PBE0-D3(BJ)//ωB97X-D3(BJ) predicts that the exchange reaction ZrHCl3(g) + SiH4(g) → ZrH2Cl2(g) + SiH3Cl(g) (remark: not checked against measurements) has a ΔH_r(T = 298 K) of 126.5 kJ mol⁻¹. PW6B95-D3(BJ)//ωB97X-D3(BJ) predicts that the gas-phase ligand exchange TaBr5 + SiH(CH3)3 → TaHBr4 + SiBr(CH3)3 (remark: not checked against measurements) has a ΔH_r(T = 298 K) of 9.1 kJ mol⁻¹. ωB97M-V//ωB97X-D3(BJ) gives the gas-phase ligand exchange Ni(CH2CHCH2)Cp + Al(N(CH3)2)3 → Ni(N(CH3)2)Cp + Al(CH2CHCH2)(N(CH3)2)2 (remark: not checked against measurements) a ΔH_r(T = 298 K) of 116.0 kJ mol⁻¹, a Gibbs free energy of reaction at 100 °C and 1 bar of 95.9 kJ mol⁻¹, a Gibbs free energy of reaction at 200 °C and 1 bar of 91.3 kJ mol⁻¹, a Gibbs free energy of reaction at 300 °C and 1 bar of 86.8 kJ mol⁻¹ and a Gibbs free energy of reaction at 400 °C and 1 bar of 82.4 kJ mol⁻¹. PW6B95-D3(BJ)//ωB97X-D3(BJ) predicts that the gas-phase conversion of Al(C2H5)3 to Al(C2H5)2(PH2) via protonolysis by PH3 with release of C2H6 has a ΔH_r(T = 298 K) of -65.7 kJ mol⁻¹. CCSD(T)//PBE0-D3(BJ) gives the gas-phase reaction CH3C(CH3)NCHCH2 → CH3C(CH3)NH + C2H2 (remark: not checked against measurements) a ΔH_r(T = 298 K) of 137.7 kJ mol⁻¹. PW6B95-D3(BJ)//ωB97X-D3(BJ) predicts that the gas-phase ligand exchange Mo(CH2CHCH2)Cp(CO)2 + SiH3N(CH3)2 → Mo(N(CH3)2)Cp(CO)2 + SiH3CH2CHCH2 (remark: not checked against measurements) has a ΔH_r(T = 298 K) of 93.1 kJ mol⁻¹. ωB97M-V//ωB97X-D3(BJ) predicts that the exchange reaction TaH2Cl3(g) + SiH4(g) → TaH3Cl2(g) + SiH3Cl(g) (remark: not checked against measurements) has a ΔH_r(T = 298 K) of 57.7 kJ mol⁻¹, a Gibbs free energy of reaction at 100 °C and 1 bar of 49.3 kJ mol⁻¹, a Gibbs free energy of reaction at 200 °C and 1 bar of 46.8 kJ mol⁻¹, a Gibbs free energy of reaction at 300 °C and 1 bar of 44.1 kJ mol⁻¹ and a Gibbs free energy of reaction at 400 °C and 1 bar of 41.5 kJ mol⁻¹. PW6B95-D3(BJ)//ωB97X-D3(BJ) predicts that the gas-phase protolysis SiH(CH3)3 + CH3SH → Si(CH3)3(SCH3) + H2 has a ΔH_r(T = 298 K) of -53.9 kJ mol⁻¹. PBE0-D3(BJ)//ωB97X-D3(BJ) gives the exchange reaction Ta(CH3)2Br3(g) + Al(CH3)3(g) → Ta(CH3)3Br2(g) + Al(CH3)2Br(g) (remark: not checked against measurements) a ΔH_r(T = 298 K) of -19.2 kJ mol⁻¹. PBE0-D3(BJ)//ωB97X-D3(BJ) predicts that the gas-phase oxidative addition Mo(EtCp)2 + H2O → MoH(EtCp)2(OH) (remark: the same calculation in ωB97M-V missed its lab check on transition metals' reaction enthalpies) has a ΔH_r(T = 298 K) of -83.8 kJ mol⁻¹. r2SCAN-D4//ωB97X-D3(BJ) gives the gas-phase conversion of SiH2I2 to SiHI2OCH(CH3)2 via protonolysis by CH3CH(CH3)OH with release of H2 a ΔH_r(T = 298 K) of -108.0 kJ mol⁻¹. CCSD(T)//ωB97X-D3(BJ) predicts that the gas-phase protolysis BBr3 + HN(CH3)2 → BBr2N(CH3)2 + HBr has a ΔH_r(T = 298 K) of -83.7 kJ mol⁻¹. ωB97M-V//ωB97X-D3(BJ) predicts that the gas-phase ligand exchange Ir(Me-amd)(CO)2 + Zn(C2H5)2 → Ir(C2H5)(CO)2 + Zn(Me-amd)(C2H5) (Me-amd: N,N'-dimethylacetamidinate) (remark: not checked against measurements) has a ΔH_r(T = 298 K) of 50.8 kJ mol⁻¹, a Gibbs free energy of reaction at 100 °C and 1 bar of 52.8 kJ mol⁻¹, a Gibbs free energy of reaction at 200 °C and 1 bar of 52.6 kJ mol⁻¹, a Gibbs free energy of reaction at 300 °C and 1 bar of 52.2 kJ mol⁻¹ and a Gibbs free energy of reaction at 400 °C and 1 bar of 51.6 kJ mol⁻¹. ωB97M-V//ωB97X-D3(BJ) gives the gas-phase ligand transfer Al(N(CH3)2)3 + Si2H6 -> AlH(N(CH3)2)2 + CH3N(CH3)SiH2SiH3 (remark: not checked against measurements) a ΔH_r(T = 298 K) of 34.9 kJ mol⁻¹, a Gibbs free energy of reaction at 100 °C and 1 bar of 20.4 kJ mol⁻¹, a Gibbs free energy of reaction at 200 °C and 1 bar of 16.7 kJ mol⁻¹, a Gibbs free energy of reaction at 300 °C and 1 bar of 13.0 kJ mol⁻¹ and a Gibbs free energy of reaction at 400 °C and 1 bar of 9.3 kJ mol⁻¹. r2SCAN-D4//ωB97X-D3(BJ) gives the exchange reaction ScBr3(g) + In(CH3)3(g) → Sc(CH3)Br2(g) + In(CH3)2Br(g) (remark: not checked against measurements) a ΔH_r(T = 298 K) of 37.7 kJ mol⁻¹. PBE0-D3(BJ)//ωB97X-D3(BJ) predicts that the gas-phase protolysis SiBr4 + PH3 → PH2SiBr3 + HBr has a ΔH_r(T = 298 K) of 47.6 kJ mol⁻¹. CCSD(T)//ωB97X-D3(BJ) gives the gas-phase oxidative addition Rh(EtCp) + H2O → RhH(EtCp)(OH) (remark: the same calculation in ωB97M-V missed its lab check on transition metals' reaction enthalpies) a ΔH_r(T = 298 K) of -138.5 kJ mol⁻¹. CCSD(T)//ωB97X-D3(BJ) gives the gas-phase oxidative addition of CH3OH to IrCl(CO)3 to form IrH(CH3O)Cl(CO)3 (remark: the same calculation in ωB97M-V missed its lab check on transition metals' reaction enthalpies) a ΔH_r(T = 298 K) of 48.3 kJ mol⁻¹. ωB97M-V//ωB97X-D3(BJ) predicts that the gas-phase protolysis MoClF3 + HF → MoF4 + HCl (remark: this method missed its lab check on transition metals' reaction enthalpies) has a ΔH_r(T = 298 K) of 12.1 kJ mol⁻¹, a Gibbs free energy of reaction at 100 °C and 1 bar of 12.9 kJ mol⁻¹, a Gibbs free energy of reaction at 200 °C and 1 bar of 13.4 kJ mol⁻¹, a Gibbs free energy of reaction at 300 °C and 1 bar of 13.9 kJ mol⁻¹ and a Gibbs free energy of reaction at 400 °C and 1 bar of 14.6 kJ mol⁻¹. r2SCAN-D4//ωB97X-D3(BJ) predicts that the gas-phase insertion reaction of SiHCl with SiHCl3 giving SiHCl2SiHCl2 has a ΔH_r(T = 298 K) of -199.8 kJ mol⁻¹. PBE0-D3(BJ)//ωB97X-D3(BJ) gives the gas-phase oxidative addition NbCp(CO)3 + CH4 → NbH(CH3)Cp(CO)3 (remark: the same calculation in ωB97M-V missed its lab check on transition metals' reaction enthalpies) a ΔH_r(T = 298 K) of 6.2 kJ mol⁻¹. PW6B95-D3(BJ)//ωB97X-D3(BJ) predicts that the gas-phase ligand exchange Ir(Me-amd)(CO)2 + SiH2Cl2 → IrCl(CO)2 + SiH2ClN(C(CH3)(NCH3))(CH3) (Me-amd: N,N'-dimethylacetamidinate) (remark: not checked against measurements) has a ΔH_r(T = 298 K) of 74.1 kJ mol⁻¹. r2SCAN-D4//ωB97X-D3(BJ) gives the gas-phase abstraction Ni(acac)2 + NH2 → Ni(CH3C(O)CHC(CH2)O)(acac) + NH3 (acac: acetylacetonate) (remark: the same calculation in ωB97M-V missed its lab check on transition metals' reaction enthalpies; a ground state's spin is unsure) a ΔH_r(T = 298 K) of -60.6 kJ mol⁻¹. r2SCAN-D4//ωB97X-D3(BJ) gives the gas-phase conversion of Sc(OH)2Cl to Sc(OH)3 via protonolysis by H2O with release of HCl (remark: the same calculation in ωB97M-V missed its lab check on transition metals' reaction enthalpies; a structure keeps a stray imaginary mode) a ΔH_r(T = 298 K) of 50.9 kJ mol⁻¹. PBE0-D3(BJ)//ωB97X-D3(BJ) gives the gas-phase insertion reaction of SiH2 with MoBr4 giving Mo(SiH2Br)Br3 (remark: the same calculation in ωB97M-V missed its lab check on transition metals' reaction enthalpies) a ΔH_r(T = 298 K) of -244.5 kJ mol⁻¹. CCSD(T)//ωB97X-D3(BJ) gives the gas-phase oxidative addition Ru(CO)4 + HF → RuHF(CO)4 (remark: the same calculation in ωB97M-V missed its lab check on transition metals' reaction enthalpies) a ΔH_r(T = 298 K) of -59.1 kJ mol⁻¹. PBE0-D3(BJ)//ωB97X-D3(BJ) gives the exchange reaction SiHCl2CH3(g) + Al(CH3)3(g) → SiHCl(CH3)2(g) + Al(CH3)2Cl(g) (remark: not checked against measurements) a ΔH_r(T = 298 K) of -80.0 kJ mol⁻¹. PBE0-D3(BJ)//ωB97X-D3(BJ) gives the gas-phase protolysis Sn(CH3)4 + HBr → Sn(CH3)3Br + CH4 a ΔH_r(T = 298 K) of -144.5 kJ mol⁻¹. ωB97M-V//ωB97X-D3(BJ) predicts that the gas-phase abstraction Ni(Me-amd)2 + H → Ni(CH3NC(CH2)NCH3)(Me-amd) + H2 (Me-amd: N,N'-dimethylacetamidinate) (remark: this method missed its lab check on transition metals' reaction enthalpies) has a ΔH_r(T = 298 K) of -23.5 kJ mol⁻¹, a Gibbs free energy of reaction at 100 °C and 1 bar of -34.4 kJ mol⁻¹, a Gibbs free energy of reaction at 200 °C and 1 bar of -37.7 kJ mol⁻¹, a Gibbs free energy of reaction at 300 °C and 1 bar of -41.1 kJ mol⁻¹ and a Gibbs free energy of reaction at 400 °C and 1 bar of -44.6 kJ mol⁻¹. CCSD(T)//PBE0-D3(BJ) predicts that the gas-phase reaction NiCl2 + NH3 → NiCl(NH2) + HCl (remark: not checked against measurements; the program warned about an electronic state; a large T1 diagnostic) has a 298 K reaction enthalpy of 78.1 kJ mol⁻¹. PBE0-D3(BJ)//ωB97X-D3(BJ) predicts that the gas-phase oxidative addition of CH4 to MoI4 to form MoH(CH3)I4 (remark: the same calculation in ωB97M-V missed its lab check on transition metals' reaction enthalpies) has a ΔH_r(T = 298 K) of 191.1 kJ mol⁻¹. r2SCAN-D4//ωB97X-D3(BJ) gives the gas-phase protolysis MoH2(EtCp)2 + HCl → MoH2(EtCp)Cl + EtCpH (EtCpH: 1-ethylcyclopentadiene) (remark: the same calculation in ωB97M-V missed its lab check on transition metals' reaction enthalpies) a ΔH_r(T = 298 K) of 113.1 kJ mol⁻¹.